Formula, System, Method, Remark, Vertical CTL (0 → +1) referenced to the VBM of a-Hf0.5Zr0.5O2 [eV], E_relax after vertical transition (0 → +1) [eV], "1D configuration coordinate offset ΔQ, charge states +1/0 [amu^½ Å]"
interstitial H near the interface of amorphous Hf0.5Zr0.5O2 on amorphous SiO2, "1.3 Å into the amorphous SiO2 from interface 1, bonded to 1 O at charge +1, bonded to 1 Si at charge -1", hybrid DFT (HSE06), "one site in one model; a metastable level; the H stays a proton, with its electrons on the stack's own atoms; this method missed its lab check; includes rebonding", 1.26, 3.90, 13.6